Computed values

An antimony-on-silicon substitution (Sb_Si) (site 4 of 4) in O2 Si1 (C2) (12.5% Sb) was studied in DD-RSH-CAM, where its computed gap between the highest occupied and lowest unoccupied levels equals 5.525 eV, its net μ_spin per cell equals 1 Bohr magnetons and its largest local spin magnetic moment μ_spin equals 0.250 Bohr magnetons.

Ge3 Hf1 Pd3 Sc2 (Amm2) was studied in vdW-DF3-opt2, where its D(E) averaged from about 0.4 eV below to about 0.4 eV above EF equals 0.555 states/eV per atom.

Within r²SCAN+D3(BJ), the (100) face of Ag2 S1 Sn1 Te2 (Cmc21) (13.2 Å film) is found to have a computed minimum direct band gap of 0.631 eV.

Co1 Cu2 Zr1 (I4/mmm) was studied in MS0, where its D(E) averaged from about 0.2 eV below to about 0.2 eV above EF equals 0.350 states/eV per atom and its mean Fermi velocity ⟨vF⟩ equals 4.450 10⁵ m/s.

A vanadium-on-niobium substitution in Nb1 Ni5 (F-43m) (1 in 4) was studied in SG4, where its substitution energy E_sub equals 1.12 eV.

As2 Cl1 Cu2 F9 (P1) (close pair) was studied in HSE06+D3(BJ) (remark: not the ground state), where its computed gap between the highest occupied and lowest unoccupied levels equals 3.952 eV, its net μ_spin per cell equals 4 Bohr magnetons and its largest local spin magnetic moment μ_spin equals 0.845 Bohr magnetons.

Pt6Cu5Al (Cmmm) was studied in DFT (PBEsol), where its θD from the mean sound velocity equals 306.9 K.

Within AM05, the (11-20) face of Al4 Pt1 Ru1 (R-3m) (4.1 Å film) is found to have a work function of 4.13 eV.

Within r²SCAN+D3(BJ), Al3GaTeSeS2 (Cm) is found to have a median optical excitation energy of 5.550 eV and an energy relative to the composition-weighted average of Ga4TeSeS2 and Al4TeSeS2 in their Cm forms of -32.49 meV/atom.

Pd3AgCu2 (P-3m1) was studied in DFT (PBEsol), where its compression modulus equals 176 GPa.

Within DFT (r2SCAN), MgAlFe2Ni4C2 (I4/mmm) (remark: doubtful: a missing or small moment may come from starting with too little spin, or none) is found to have a compression modulus of 218 GPa.

Within DFT (r2SCAN), the (001) face of ordered ScTa0.5Nb0.5Ge (P-4m2) (14.7 Å film) is found to have a work function of 2.58 eV.

Within hybrid DFT (HSE06), the (001) face of Fe1 Sc4 Te1 (C2/c) (10.1 Å film) is found to have a work function of 3.27 eV.

Within DFT (PBEsol), the (100) face of Mo5 V4 (I4/mmm) (9.1 Å film) is found to have a D(E) averaged from about 0.2 eV below to about 0.2 eV above EF of 1.445 states/eV per atom.

A neutral silicon-on-cobalt antisite (Si_Co) in Co1 Cu2 O5 Si1 (C2/m) (36-atom cell, from the pure elements) was studied in vdW-DF2 (remark: doubtful: it includes the strain energy of another functional's geometry), where its formation energy equals -2.20 eV.

A neutral Br vacancy in Sr4BiTe2Br (I4/mmm) (32-atom cell) was studied in DD-RSH-CAM, where its computed largest energy gap near the Fermi level equals 0.998 eV, its computed gap between the highest occupied and lowest unoccupied levels equals 0.998 eV, its net μ_spin per cell equals 1 Bohr magnetons and its largest local spin magnetic moment μ_spin equals 0.030 Bohr magnetons.

A tin-on-molybdenum substitution (Sn_Mo) in Mo1 P1 (P3m1) (1 in 18) was studied in vdW-DF3-opt1, where its D(E) averaged from about 0.4 eV below to about 0.4 eV above EF equals 0.447 states/eV per atom.

Within BLYP, Bi3 In8 P5 (C2) (remark: doubtful: it includes the strain energy of another functional's geometry) is found to have a ΔHf of -0.05 eV atom⁻¹.

A molybdenum-on-titanium substitution (Mo_Ti) in Ni1 Si4 Ta2 Ti1 (Pmm2) (1 in 4) was studied in DFT (PBEsol), where its D(E) averaged from about 0.4 eV below to about 0.4 eV above EF equals 0.547 states/eV per atom.

Within ωB97X, PbPo (Fm-3m) is found to have a computed largest energy gap near the Fermi level of 4.018 eV and a computed gap between the highest occupied and lowest unoccupied levels of 4.018 eV.

Al1 Mg1 Zn1 (P-62m) was studied in DFT (PBEsol), where its D(E) averaged from about 0.4 eV below to about 0.4 eV above EF equals 0.346 states/eV per atom.

The (10-10) face of Lu1 Rh1 Sn1 (P-62m) (19.5 Å film) was studied in hybrid DFT (HSE06), where its computed Eg equals 0.00 eV.

Within DFT (PBEsol), the (010) face of Ca3 Co4 Ga2 (C2/m) (6.1 Å film) is found to have a work function of 3.43 eV.

Within hybrid DFT (HSE06), a neutral gold self-interstitial (Au_i) in ordered AuIn0.5Al1.5 (P-4m2) (24-atom cell, from the pure elements) (remark: doubtful: it includes the strain energy of another functional's geometry) is found to have a formation energy of 0.79 eV.